DD-PBE0 on HSE06 geometries predicts that a Ga_P center in zinc-blende GaP (charge 0, spin 1, about C3v symmetry, nucleus: Ga with 4 P at 2.35 to 2.36 Å, 6.05 Å from the atom with the most spin, mean of 3 alike) (remark: the ground state is unsure) has a net spin within the atom's Voronoi cell of 0.010 electrons.

PBEsol on HSE06 geometries predicts that a Cd_Si center in 4H-SiC (4H polytype, charge -1, spin 1/2, on the hexagonal site of Si, about C1 symmetry, nucleus: Cd with 4 C at 2.13 to 2.22 Å, part of the defect, 2.22 Å from the atom with the most spin) has a net spin within the atom's Voronoi cell of 0.080 electrons.

DFT-HSE06 predicts that Ge on Al's site next to Si on Al's site in alpha-Al2O3 [R-3c] (charge -1, spin 1/2, about C3 symmetry, nucleus: Si with 6 O at 1.77 to 1.87 Å, part of the defect, 3.29 Å from the atom with the most spin) (remark: this charge is never the stable one) has a net spin within the atom's Voronoi cell of -0.001 electrons and a Np↑ − Np↓ in the atom's PAW sphere of -0.001 electrons.

PBEsol on HSE06 geometries gives the La_Hf–C_O pair in ferroelectric orthorhombic HfO₂ (charge 0, spin 1/2, on the O site with 4 Hf at a mean 2.18 Å, about C1 symmetry, nucleus: Hf with 6 O at 2.05 to 2.17 Å and 1 C at 2.57 Å, 2.57 Å from the atom with the most spin) (remark: the electron may be partly the host's own) a net spin within the atom's Voronoi cell of 0.067 electrons.

r2SCAN on HSE06 geometries predicts that the Hᵢ–B_Si pair in HfSiO₄ [I4₁/amd, No. 141] (charge +1, spin 1/2, about C1 symmetry, nucleus: Si with 4 O at 1.62 to 1.63 Å, 3.2 Å from the atom with the most spin) has a net spin within the atom's Voronoi cell of -0.001 electrons.

DFT-HSE06 gives the N_O–F_O pair in monoclinic ZrO₂ (charge -1, spin 1/2, on the O site with 4 Zr at a mean 2.21 Å and the O site with 3 Zr at a mean 2.09 Å, about C1 symmetry, nucleus: F with 3 Zr at 2.18 to 2.31 Å, part of the defect, 2.18 Å from the atom with the most spin) a net spin within the atom's Voronoi cell of 0.011 electrons and a Np↑ − Np↓ in the atom's PAW sphere of 0.002 electrons.

DD-PBE0 on HSE06 geometries gives the N_O–N_O pair in A-type La₂O₃ (charge +1, spin 1/2, on the O site with 6 La at a mean 2.73 Å and the O site with 4 La at a mean 2.39 Å, about Cs symmetry, nucleus: La with 6 O at 2.33 to 2.86 Å and 2 N at 2.50 to 2.94 Å, 2.94 Å from the atom with the most spin) (remark: this charge is never the stable one) a net spin within the atom's Voronoi cell of 0.039 electrons.

DD-PBE0 on HSE06 geometries predicts that Mn on Ti's site in anatase TiO2 [I41/amd] (charge -1, spin 2, about D2d symmetry, nucleus: Mn with 6 O at 1.90 to 2.02 Å, part of the defect and with the most spin) has a net spin within the atom's Voronoi cell of 3.665 electrons.